Calculated properties

dissociation of adsorbed ZnCl2 into adsorbed ZnCl and Cl on Cu(111) by harmonic transition-state theory on r2SCAN+rVV10//rev-vdW-DF2 (remark: the same calculation in rev-vdW-DF2 missed its lab check on barriers; the saddle is mainly another motion than the bond's breaking) => log10 kf(200 °C) in s⁻¹ 11.8, log10 kf(300 °C) in s⁻¹ 11.9, log10 kf(400 °C) in s⁻¹ 12.0, log10(k_rev/s⁻¹) at 300 °C, per site at unit coverages 9.0, log10 of the reactive sticking coefficient at 300 °C 0.0